Simulation summary

r²SCAN+rVV10 gives the reaction NH3(g) + C2H5* → NH2* + C2H6(g) (exchange with a surface group; the molecule's H atom bonds to the surface group's C atom, and the rest of the molecule stays on the surface) at a surface In atom on otherwise clean (101̄0)-oriented InN surface (a neighbouring N bears H, 1.61 nm² cell) a d(H–C) at the TS (bond formed) of 1.33 Å, a TS bond length of the N–H bond that is cleaved of 1.48 Å, a TS bond length of the In–C bond that is cleaved of 2.44 Å and a lower bound on ν_imag at the transition state of 1182 cm^-1.

r²SCAN+rVV10 gives the reaction AsH3(g) + CH3* → AsH2* + CH4(g) (exchange with a surface group; the molecule's H atom bonds to the surface group's C atom, and the rest of the molecule stays on the surface) at a surface Ga atom on otherwise clean (110)-oriented GaSb surface (a neighbouring Sb bears H, 1.58 nm² cell) a d(H–C) at the TS (bond formed) of 1.45 Å, a TS bond length of the As–H bond that is cleaved of 1.82 Å, a TS bond length of the Ga–C bond that is cleaved of 2.17 Å and a lower bound on ν_imag at the transition state of 1183 cm^-1.